Simulation summary

Task: estimate the r²SCAN shifted to the HSE06 gap result for CdVSbO₆ [P-31c].
Answer: ordinary index n_o at 589 nm (E ⊥ c) 2.51 and n (E ∥ c, λ = 589 nm) 2.35

Q: What does r²SCAN + spin-orbit coupling give for AgB₂PO₆ [C2/c]?
A: The r2SCAN band gap with spin-orbit coupling is 2.55 eV.

Task: estimate the r2SCAN result for Mg₆In₂Al [C2/c].
Answer: bulk resistivity times mean free path along the axis where the product is largest 13.2 ×10⁻¹⁶ Ω m²

Task: estimate the r²SCAN+rVV10 result for Rb2PtTe2 [Immm].
Answer: energy separation ΔE to the next valence band 0.15 eV

Q: What does r2SCAN give for the 237Np Mössbauer parameters of K₂NpTa₃O₁₂ [R-3m]?
A: The Np IS vs. NpAl₂ is -83 mm/s, the quadrupolar coupling constant at the Np nucleus is 0.81 mm/s, the electric field gradient (EFG) V_zz at neptunium nuclei is 0.41 ×10²¹ V/m² and the neptunium electric field gradient (EFG) asymmetry parameter is 0.00.

Q: What does r²SCAN+rVV10 give for HgBiAs [Cmcm]?
A: The number of 5d electrons per mercury atom in filled states is 9.9, the occupied Hg 5d band centre relative to E_F is -7.27 eV, the number of 6s electrons per bismuth atom in filled states is 1.9, the occupied Bi 6s band centre relative to E_F is -11.04 eV, the number of 6p electrons per bismuth atom in filled states is 2.9 and the occupied Bi 6p band centre relative to E_F is -3.50 eV.

Q: What does r2SCAN give for ScMnGe [P4/nmm] (remark: metallic, and in good metals electrons carry most of the heat)?
A: The B/G is 1.41, the P-wave velocity V_P is 5.61 km s⁻¹, the transverse acoustic velocity is 3.39 km s⁻¹, the mean sound speed is 3.74 km s⁻¹, the Θ_D is 430 K and the minimum lattice thermal conductivity κ_min is 1.0 W/m·K.

Task: estimate the r2SCAN result for Tl₆UO₆ [R-3].
Answer: ΔH_f -1.56 eV atom⁻¹

Task: estimate the r2SCAN result for Ti4C3N [Pm-3m].
Answer: ε_2^inter(0.5 eV) 40, ε_2^inter(0.75 eV) 17, ε_2^inter(1 eV) 10, ε_2^inter(1.25 eV) 9.0, ε_2^inter(1.5 eV) 11 and ε_2^inter(2 eV) 11

Task: estimate the r²SCAN+rVV10 result for KSrHgBi [F-43m].
Answer: n-type DOS effective mass 1.4 mₑ, effective density of states in the conduction band at room temperature 4.2e+19 cm^-3, ΔE to next CB 0.26 eV, hole effective mass m_h* 0.35 mₑ, density of states effective mass of holes 2.0 mₑ and effective density of states for holes at room temperature 7.3e+19 cm^-3

Q: What does r2SCAN give for BaRhZn [P-6m2]?
A: The ε_2^inter(3 eV) is 15 and the ε_2^inter(5 eV) is 2.1.

Q: What does r2SCAN give for Y₃GaO [Pm-3m]?
A: The ħω_p (intraband, unscreened) is 4.01 eV, the ħω of the lowest plasmon is 9.18 eV, the LSPR quality factor −ε′/ε″ (λ = 633 nm) is 0.47, the α_s (opaque sample) is 45 %, the visible transmittance T_vis at a film thickness of 10 nm is 24 % and the average interband ε₂ between 800 and 2500 nm is 12.